Calculated properties

We ran RPBE//rev-vdW-DF2 on CH3C(CH)CH* dissociation to CH3CCH* + CH* on Mo3Si(110)-Si (remark: not checked against measurements) and found that its Δ_rE for separately adsorbed species is 0.82 eV.

We ran DFT (r2SCAN) on wurtzite Al0.75Sc0.25N doped with 4.17% La on the cation sites (stress-free, Al34Sc12La2N48 SQS supercell, one configuration) (remark: not checked against measurements) and found that its a lattice parameter is 3.256 Å and its unit-cell edge c is 5.075 Å.

When a (001)-oriented SrRuO3/P4mm-PbTiO3/SrRuO3 heterostructure with RuO2-terminated electrodes under short-circuit boundary conditions (25-cation-layer film, PbO termination, SrRuO3 (cubic perovskite) strained to the film lattice, abrupt monodomain model) is calculated with HSE06 band edges on the r²SCAN+rVV10 line-up (remark: this method missed its lab check; carriers spilled into the film in r2SCAN+rVV10, so barriers and fields reflect a pinned band edge, not the interface), the electron Schottky barrier height with polarization pointing away from the interface is 1.84 eV, the electron Schottky barrier height with polarization pointing toward the interface is 0.44 eV, the hole barrier height for polarization directed away from the interface is 1.06 eV and the hole barrier height for polarization directed toward the interface is 2.46 eV.

When rock salt GaN with Mg on 33.3% of the cation sites and Nb on 16.7% of the cation sites (stress-free, one quasi-random Ga24Mg16Nb8N48 cell) is calculated with r²SCAN+rVV10 (remark: not checked against measurements), the a lattice parameter is 4.301 Å.

When the reaction [In(NO3)2(H2O)4]⁺ + NO3⁻ ⇌ [In(NO3)3(H2O)3] + H2O in water (ligand, in any protonation state: nitrate) is calculated with PBE0-D3(BJ)/SMD//B3LYP-D4 with 12 explicit outer waters (remark: the same calculation in ωB97M-V/SMD missed its lab check; the method's mean absolute error on like measurements is 2.2 log units; a species may have a lower form), the decadic logarithm of the complexation constant at 25 °C is -1.1.

We ran DFT-PBEsol on a (001) superlattice of perovskite SrTiO3 and BaZrO3 (2 and 2 cation planes in turn, stress-free, space group Pc) (remark: not checked against measurements) and found that its wavenumber of the lowest-lying optic mode at the Brillouin-zone centre (40-atom cell, no LO–TO splitting) is 56 1/cm and its ω_max(Γ) (optical modes, 40-atom cell, no LO-TO splitting) is 817 1/cm.

When a surface Ni atom (bonded to 6 Si, and to Ru of the adsorbate; 1.5 Å below the adsorbate-free surface's top heavy atom) beside reacted RuO4 (split into O3Ru (on Ni and Si) and O (on Si)) on clean NiSi(010) slab (Miller indices referred to the Pnma cell with b shortest) (surface concentration Γ = 0.89 nm⁻²) is calculated with r²SCAN+rVV10 (remark: the thin slab distorts; the surface is metastable, as it has a lower form; other products may be lower), the distance from Ni to its nearest bonded Si neighbour is 2.28 Å, the d_max(Ni–Si) is 2.55 Å and the Ni–Ru bond length to the adsorbate is 2.71 Å.

We ran ωB97M-V//ωB97X-D3(BJ) on the gas-phase silylation Ru(acac)2(CO)2 + Si2H6 → Ru(SiH3)(acac)(CO)2 + SiH3OC(CH3)(CHC(CH3)(O)) (acac: acetylacetonate) (remark: not checked against measurements; part of the path wasn't followed, so the barrier may be higher; a far lower saddle may exist) and found that its activation enthalpy ΔH‡ at 298 K for the singlet pathway from isolated reactants is 126.1 kJ mol⁻¹.

We ran r²SCAN molecular dynamics on one impact of a neutral 35 eV Ar atom on bare MgO(100) (incident along the normal, on a line that passes 1.09 Å from O at the top and 1.11 Å from Mg at the top, slab at 0 K) (remark: not checked against measurements; the total energy wasn't well conserved; one trajectory, not a mean) and found that its kinetic energy retained by the reflected argon is 7.25 eV and its scattered Ar energy normalized to its incident energy is 20.7 %.

We ran ωB97M-V/C-PCM//B3LYP-D4 on Hf–N bond cleavage in Hf(OH)3-NHHf(OH)3 (a cluster model of an oxidized hafnium nitride surface) by HCl in aqueous solution (explicit solvation by 3 extra waters, 1 molar etchant in preassociated form, bond from metal to entering group formed first) (remark: this method missed its lab check; includes the metal's uptake of water; the metal may hold too few waters; forms with a further bridge, which can be much lower, were left out) and found that its Gibbs energy change ΔG for forming the prereaction complex from the separated reactants at 25 °C is -218.0 kJ mol⁻¹, its first transition-state free energy referenced to the reactants at infinite separation (hafnium–chlorine bond formation, 25 °C) is -208.1 kJ mol⁻¹, its relative Gibbs energy ΔG of the intermediate (bond uncleaved, incoming non-water group bound to the metal, 25 °C, separated reactants as zero) is -268.5 kJ mol⁻¹, its Gibbs free energy of TS2 (Hf–N bond cleavage) relative to the separated reactants at 25 °C is -192.1 kJ mol⁻¹ and its relative free energy of the product complex (PC) at 25 °C, with the sum of the isolated reactants set to zero is -282.3 kJ mol⁻¹.

We ran LAK on r²SCAN geometries on a Zn atom (bonded to 4 O at 1.94 to 2.03 Å) in a-InGaZnO (In:Ga:Zn = 3:2:1) (undefected host, quenched structure no. 1) (remark: such values missed their lab check; a learned potential made the glass) and found that its C_Q(⁶⁷Zn) is 17.9 MHz.

When the reaction P=O + H2O → P(OH)-OH of one molecule with one P=O bond in BPSG dielectric containing three boron and two phosphorus atoms per 14 silicon atoms (represented by Si28B6P4O75) (at one 1.45 Å bond picked as typical, with the attacked P bonded to O at 1.45, O at 1.57, O at 1.57 and O at 1.58 Å, and the double bond's O to P at 1.45 Å, the 2nd of 2 such) is calculated with r²SCAN on r²SCAN+rVV10 geometries (remark: not checked against measurements; the glass is a bond-switching model), the initial-state energy (molecule next to the bond) referenced to the free gas and the bare glass is -0.62 eV.

We ran PBE0-D3(BJ)/SMD//B3LYP-D4 on the H2PO4⁻-assisted reaction Si(OH)3-OSi(OH)3 + H2O (aq, Si-O cleavage, SiO2 cluster model) (microsolvated by 3 extra waters, 1 mol/L etchant, associative route) (remark: this method missed its lab check) and found that its largest free energy barrier at 25 °C measured from the reactants or any preceding minimum is 71.9 kJ mol⁻¹ and its lg(k/s⁻¹) per bond from Eyring theory at 25 °C and c(etchant) = 1 mol/L is 0.2.

We ran HSE06 ΔSCF on r²SCAN+rVV10 geometries on an O atom (in ClMoO2; bonded to Mo, and to Hf of the surface; O-Mo 1.76 Å, O-surface Hf 2.29 Å) of the adsorbed product of the step MoO2Cl2 → MoO2Cl* + Cl* on clean (-111) face of HfO2 in the monoclinic phase (surface concentration Γ = 0.76 nm⁻²) (remark: its lab check passed, but had no case like this; the product may have lower forms) and found that its O 1s binding energy (referenced to the vacuum level of the adsorbate-free surface, calibrated to one measured line) is 536.61 eV and its O 1s chemical shift referenced to the substrate's own O 1s line is 1.12 eV.

We ran optB88-vdW//rev-vdW-DF2 on the reaction SiF3CH3* → SiF2CH3* + F* on Ir(111) (remark: the same calculation in rev-vdW-DF2 missed its lab check) and found that its E_TS − E_IS, with the adsorbed reactant as initial state is 1.13 eV and its E_TS relative to the gas-phase reactant is 0.74 eV.

We ran PBE0-D3(BJ)//ωB97X-D3(BJ) on the gas-phase dissociation SnMe2(tBu) → SnMe(tBu) + CH3 (remark: not checked against measurements) and found that its ΔE_diss(0 K) is 1.76 eV.

We ran HSE06 on r²SCAN+rVV10 geometries on a free-standing (010) film of 8 cation layers cut from polar orthorhombic (Pca21) ZrO2 (polar axis c, with 2 H2O taken up on each face per 27 Å² cell) (remark: not checked against measurements; sensitive to the arrangement of H; the k-mesh can miss a band edge) and found that its ionisation energy (mean of both faces) is 8.00 eV, its electron affinity averaged over both surfaces is 2.42 eV and its calculated E_gap (counting any surface states) is 5.57 eV.

We ran RPBE + transition-state theory with a kT/h prefactor on a Si dangling bond with two Ge back bonds and one O back bond near the interface between a HfO2/SiO2 stack and Si0.75Ge0.25(001) strained to the Si lattice constant (0.4 Å into the Si0.75Ge0.25 from interface 4, the lower (001) face of Si0.75Ge0.25 against SiO2, total charge 0, reaction: Si• + H2 → Si-H + H) (remark: one path at one site in one model; the released atom ends up bonded, not free; the same calculation in HSE06 missed its lab check) and found that its log10 of the ZPE-corrected forward rate constant in s⁻¹ at 125 °C is 1.6 and its log10 of the ZPE-corrected forward rate constant in s⁻¹ at 400 °C is 6.4.

When a surface Si atom (bonded to 3 O, and to C of the adsorbate; 1.4 Å below the adsorbate-free surface's top heavy atom) beside reacted HfCp2Me2 (split into C11H13Hf (on O) and CH3 (on Si)) on dried amorphous SiO2 substrate with exposed, strained silicon sites and 1.4 × 10¹⁴ free OH groups per cm² (surface concentration Γ = 0.69 nm⁻²) is calculated with r²SCAN on r²SCAN+rVV10 geometries (remark: one small patch, and a learned potential made the glass; the surface is metastable, as it has a lower form; other products may be lower), the net Bader charge of the silicon atom in the ground state is 3.11 e and the final-state Bader charge of Si, including the core-hole charge is 2.95 e.

We ran r²SCAN + Kubo-Greenwood on PBEsol geometries on randomly distributed B interstitials in cubic Mo (Im-3m) (N_defects/N_sites = 12.0/100, static ions, directional average) (remark: not checked against measurements) and found that its ρ_0 is 59.6 μΩ cm and its concentration-normalised residual resistivity of the defects is 5.0 μΩ cm per % of sites.

When CHNH2 adsorbed on Si-terminated ZrSi2(021) (axes c < a < b) is calculated with rev-vdW-DF2, the net atoms-in-molecules (AIM) charge of the adsorbate is -0.84 e, the work function shift on adsorption at 1 adsorbate per 0.92 nm² is -0.76 eV and the wavenumber of the stiffest harmonic adsorbate mode is 3446 1/cm.

We ran DD-PBE0 on HSE06 geometries on the N_i defect in β-Ga2O3 (charge 0, spin 1/2, about C1 symmetry, nucleus: Ga with 6 O at 1.90 to 2.07 Å, 2.72 Å from the atom with the most spin) and found that its C_Q(⁶⁹Ga) is -13.3 MHz and its net unpaired spin inside the atomic Voronoi polyhedron is 0.011 electrons.

When the transition state for the insertion reaction SiH2Cl2 + SiCl2 → SiHCl2SiHCl2 in the gas phase (singlet pathway) is calculated with ωB97X-D3(BJ), the magnitude of the imaginary vibrational frequency is 494 1/cm and the net Hirshfeld charge on the first reactant moiety is 0.00 e.

We ran rev-vdW-DF2 on an adatom of Cl on free-standing monolayer GeS (puckered) (remark: not checked against measurements) and found that its E^f[D^0] with Cl2(g) as the reservoir is -0.73 eV.

We ran r²SCAN+rVV10 on a single Mn adatom on bare GaN(10-10) and found that its shortest adatom–N bond length at the global-minimum site is 2.02 Å, its elevation above the unadsorbed surface's outermost atom at the energetically lowest site is 1.67 Å, its net atomic charge from Bader analysis at the most stable site is 0.63 e and its magnitude of the adatom's Hirshfeld magnetic moment (spin only) at the lowest-energy site is 4.97 Bohr magnetons.

We ran hybrid DFT (HSE06) on interstitial H in amorphous InGaZnO4 of low density (5.53 g/cm³) (mean over samples, Fermi level at the conduction band minimum, against ½H2) (remark: a learned potential made the glass; the activation energy is too high, to judge by measurements) and found that its ΔE_f(min) + ΔE_m(long-range) for charge state +1 is 0.39 eV.

When the gas-phase dissociation Hf(MeCp)(NMe2)3 → Hf(NMe2)3 + MeCp is calculated with ωB97M-V//ωB97X-D3(BJ) (remark: not checked against measurements), the ΔE_diss(0 K) is 4.42 eV.

When the gas-phase dissociative electron attachment e⁻ + PH2(OiPr) → PH2⁻ + OiPr is calculated with r²SCAN-D4//ωB97X-D3(BJ) (remark: not checked against measurements), the thermodynamic threshold energy at 0 K is 1.98 eV.

When Cu diffusion in bulk hcp Ru is calculated with DFT-PBEsol (remark: the same calculation in r2SCAN missed its lab check), the Cu–V pair migration energy (Ru sites) is 2.18 eV.

When W impurity at the coincidence-matched Cu(111)/Ta(110) (bcc) heterointerface (substituting on the most open Cu site, one solute atom per 0.78 nm², matched at 14:10 surface cells, rotated by 10.2°, Ta strained by 3.1% and -2.7%) is calculated with DFT (r2SCAN) (remark: not checked against measurements; an idealized interface, with no sites tried inside the Ta), the E_seg vs. substitutional solute in bulk Cu (E_seg < 0: segregation favored) is -1.18 eV.

We ran HSE06-D3(BJ)//r²SCAN+rVV10 on the etch step (*Si)2SiBr2 + Br(g) → (*Si)SiBr3 + *Si• (Br• breaking the Si-Si back bond; once the site has reacted with 1 Br2) on Si(100)-(2×1), with one Br on each dimer atom (1.18 nm² cell) (remark: not checked against measurements; includes the strain of a crowded layer; one ligand starts as a bridge to another atom; other bonds change too; without the halogen atom's spin-orbit coupling) and found that its reaction energy from the separated reactants to the product is -0.64 eV.

We ran transition-state theory on rev-vdW-DF2//r²SCAN+rVV10 on the etch step *WOCl + *Cl → WOCl2(g) (the W is an adatom, and takes Cl from the terrace) on W(110) with a terrace Cl coverage of 5.3 nm⁻² (surface unit cell of 1.13 nm²) (remark: not checked against measurements; the products lie above the transition state) and found that its log10(k [s⁻¹]) of the activated step at 25 °C is -2.0, its log10(k [s⁻¹]) of the activated step at 250 °C is 4.6 and its log10(k [s⁻¹]) of the activated step at 600 °C is 8.0.